First-principles data

amorphous InGaZnO4 of low density (5.53 g/cm³), O atom (neighbours Ga at 1.81 Å (which has 4 O), Zn at 1.99 Å (4 O), In at 2.06 Å (4 O); 1.8 Å from the defect) at an O vacancy (charge +2; the missing O was bonded to 3 In and 1 Ga; nearest metals Ga at 2.1 Å, In at 2.4 Å, In at 2.4 Å, In at 2.6 Å and In at 3.1 Å); DFT (r2SCAN) (remark: not checked against measurements; a learned potential made the glass; without the cell's charged background, about 0.2 eV higher per unit of positive charge; with the core hole its sign may differ); initial-state O 1s binding-energy shift (relative to its element's mean in the defect-free film) 0.66 eV; initial-state O 1s binding-energy shift (relative to the same atom without the defect) 1.05 eV